kinetic Monte Carlo on r²SCAN (VASP) gives oxygen adsorbed on W(110) after dosing 10 L O2 at 300 K an atomic oxygen coverage Θ of 0.25 ML.
kinetic Monte Carlo on PET-MAD (a learned potential) gives the O adlayer formed by exposing a monolayer of Pd on Au(111) to 30 langmuir of O2 at 400 K an atomic oxygen coverage Θ of 0.66 ML.
kinetic Monte Carlo on r²SCAN (our DFT code, lattice side: 16, runs: 6) gives oxygen adsorbed on Ru(0001) after dosing 4 L O2 at 200 K an atomic oxygen coverage Θ of 0.15 ML.
kinetic Monte Carlo on PET-MAD (a learned potential) predicts that oxygen on a monolayer of Pt on Ru(0001), after 300 L of O2 at 600 K has an atomic oxygen coverage Θ of 0.28 ML.